Computed values

crystal	space group	case	functional	result
hexagonal hafnium platinum silicide (HfPtSi)	P6_3mc	-	r2SCAN+rVV10	density of states within about 0.2 eV of the Fermi energy 0.204 states/eV per atom
TiSTe	P-3m1	-4.5% biaxial strain in the (0001) plane, other dimensions held	rVV10	density of states within about 0.2 eV of the Fermi energy 0.553 states/eV per atom; strain energy per atom 41.01 meV/atom; half-trace of the in-plane stress tensor (compression negative) -6.720 GPa